Relaxed structures from a DFT study of a free-standing (100) film of 6 cation layers cut from polar orthorhombic (Pca21) ZrO2; polar axis c, with 3 H2O taken up on each face per 26 Å² cell

They can include metastable forms, forms that only their symmetry keeps from distorting, and reference structures, such as a clean host or a free molecule. Many lattices were held, and may come from another functional. Learned potentials proposed many of the starting structures, and made any amorphous part.

A film (12 H, 30 O and 12 Zr atoms), relaxed in r2SCAN+rVV10:
54
Lattice="5.0622 0 0 0 5.0847 0 0 0 35.7" pbc="T T F"
H 2.031 0.794 7.004
O 1.469 0.794 7.784
H 0.615 4.294 8.38
H 2.095 0.634 8.537
H 0.728 2.729 8.497
O 0.316 3.516 8.897
H 3.563 4.286 9.565
O 2.908 4.918 9.893
O 2.326 2.327 10.204
H 1.062 1.266 10.283
O 0.34 0.607 10.455
Zr 1.378 3.831 11.086
Zr 3.628 1.315 11.371
O 4.678 3.132 11.797
O 2.288 0.041 12.461
O 2.36 2.591 12.748
O 4.693 0.581 13.16
Zr 3.714 3.857 13.72
Zr 1.331 1.282 14.049
O 0.325 3.113 14.565
O 2.707 0.009 15.094
O 2.691 2.556 15.343
O 0.329 0.563 15.816
Zr 1.337 3.821 16.368
Zr 3.696 1.282 16.69
O 4.704 3.105 17.232
O 2.33 0.012 17.732
O 2.33 2.555 17.97
O 4.704 0.563 18.47
Zr 3.697 3.824 19.012
Zr 1.337 1.279 19.333
O 0.33 3.106 19.885
O 2.693 0.013 20.359
O 2.709 2.552 20.607
O 0.327 0.57 21.136
Zr 1.333 3.824 21.653
Zr 3.716 1.315 21.981
O 4.695 3.123 22.541
O 2.363 0.048 22.953
O 2.291 2.584 23.24
O 4.682 0.589 23.903
Zr 3.632 3.857 24.33
Zr 1.381 1.288 24.614
O 0.344 3.149 25.245
H 1.066 3.807 25.418
O 2.33 4.869 25.497
O 2.912 2.376 25.807
H 3.568 1.743 26.135
O 0.322 0.974 26.803
H 0.736 0.188 27.203
H 2.101 3.176 27.163
H 0.621 1.752 27.32
O 1.475 3.336 27.916
H 2.037 3.335 28.696
